r2SCAN gives the 36 In atoms in amorphous In-Ga-O with In:Ga = 1:1 (quenched structure 7, no defects) (remark: not checked against measurements; a learned potential made the glass) a standard deviation over atoms of the initial-state In 1s shift of 0.30 eV, a lowest initial-state In 1s binding-energy shift (relative to their mean) of -0.57 eV and a highest initial-state In 1s binding-energy shift (relative to their mean) of 0.74 eV.